Calculated properties

Calculations on NaCl-type ZnO with Ti on 4.17% of cation sites, compensated by 4.17% cation-site vacancies (stress-free, one quasi-random Zn44Ti2O48 cell) with r2SCAN+rVV10 (remark: this method missed its lab check) yield an energy relative to the wurtzite phase of 90.8 meV per formula unit. Calculations on lithium and aluminum co-doped ZnO, rocksalt phase, at 8.33% and 8.33% of the cation sites, respectively (stress-free, one quasi-random Zn40Li4Al4O48 cell) with HSE06 on r2SCAN+rVV10 geometries (remark: the same calculation in r2SCAN+rVV10 missed its lab check) yield an energy relative to the wurtzite phase of 179.0 meV per formula unit. With HSE06 on r2SCAN+rVV10 geometries, we obtain for layered hexagonal (held flat) AlN with Mg on 25% of the cation sites and Zr on 25% of the cation sites, with the dopants confined to every second basal plane (stress-free, Al24Mg12Zr12N48 cell) (remark: not checked against measurements) an energy relative to the wurtzite phase of 57.3 meV per formula unit. With r²SCAN, we obtain for zinc blende AlN with Ga on 16.7% of the cation sites and La on 16.7% of the cation sites (stress-free, one quasi-random Al32Ga8La8N48 cell) (remark: not checked against measurements; sensitive to the k-mesh or electronic state) an energy relative to the wurtzite phase of 26.7 meV per formula unit. Calculations on gallium and lutetium co-doped AlN, rocksalt phase, at 16.7% and 16.7% of the cation sites, respectively (stress-free, one quasi-random Al32Ga8Lu8N48 cell) with PBEsol (remark: the same calculation in r2SCAN+rVV10 missed its lab check) yield an energy relative to the wurtzite phase of 282.3 meV per formula unit. Calculations on zinc blende AlN co-doped with 16.7% Zn and 16.7% Ge on the cation sites (stress-free, one quasi-random Al32Zn8Ge8N48 cell) with r²SCAN (remark: not checked against measurements) yield an energy relative to the wurtzite phase of 0.0 meV per formula unit. Calculations on AlN:Zn,Sn (25 and 25 cat%, respectively), layered hexagonal structure with the layers fixed flat (stress-free, one quasi-random Al24Zn12Sn12N48 cell) with HSE06 on r2SCAN+rVV10 geometries (remark: not checked against measurements) yield an energy relative to the wurtzite phase of 295.9 meV per formula unit. With PBEsol, we obtain for NaCl-type ZnO with Al on 4.17% of cation sites, compensated by 2.08% cation-site vacancies (stress-free, one quasi-random Zn45Al2O48 cell) (remark: the same calculation in r2SCAN+rVV10 missed its lab check) an energy relative to the wurtzite phase of 189.0 meV per formula unit. With r2SCAN+rVV10, we obtain for lithium and aluminum co-doped ZnO, rocksalt phase, at 16.7% and 16.7% of the cation sites, respectively (stress-free, one quasi-random Zn32Li8Al8O48 cell) (remark: this method missed its lab check) an energy relative to the wurtzite phase of 29.9 meV per formula unit. With PBEsol, we obtain for AlN:Li,Ta (4.17 and 4.17 cat%, respectively), layered hexagonal structure with the layers fixed flat (stress-free, one quasi-random Al44Li2Ta2N48 cell) (remark: not checked against measurements) an energy relative to the wurtzite phase of 122.4 meV per formula unit. With r²SCAN, we obtain for rock salt GaN with Li on 8.33% of the cation sites and Zr on 16.7% of the cation sites (stress-free, one quasi-random Ga36Zr8Li4N48 cell) (remark: the same calculation in r2SCAN+rVV10 missed its lab check) an energy relative to the wurtzite phase of 521.7 meV per formula unit. Calculations on (Si, C)-codoped rock-salt Al0.75Sc0.25N with 2.08% of the cations replaced by Si and 2.08% of the anions by C (stress-free, one quasi-random Al35Sc12SiCN47 cell) with PBEsol (remark: the same calculation in r2SCAN+rVV10 missed its lab check) yield an energy relative to the wurtzite phase of 97.0 meV per formula unit. Calculations on magnesium and silicon co-doped Al0.75Sc0.25N, rocksalt phase, at 8.33% and 8.33% of the cation sites, respectively (stress-free, one quasi-random Al28Sc12Si4Mg4N48 cell) with HSE06 on r2SCAN+rVV10 geometries (remark: the same calculation in r2SCAN+rVV10 missed its lab check) yield an energy relative to the wurtzite phase of 201.3 meV per formula unit. Calculations on AlN:Sr,Sn (8.33 and 8.33 cat%, respectively), layered hexagonal structure with the layers fixed flat (stress-free, one quasi-random Al40Sr4Sn4N48 cell) with HSE06 on r2SCAN+rVV10 geometries (remark: not checked against measurements) yield an energy relative to the wurtzite phase of 304.7 meV per formula unit. With PBEsol, we obtain for zinc blende AlN co-doped with 4.17% In and 4.17% Y on the cation sites (stress-free, one quasi-random Al44In2Y2N48 cell) (remark: not checked against measurements) an energy relative to the wurtzite phase of 46.7 meV per formula unit. With r2SCAN+rVV10, we obtain for sodium and aluminum co-doped ZnO, rocksalt phase, at 8.33% and 8.33% of the cation sites, respectively (stress-free, one quasi-random Zn40Na4Al4O48 cell) (remark: this method missed its lab check) an energy relative to the wurtzite phase of 59.1 meV per formula unit.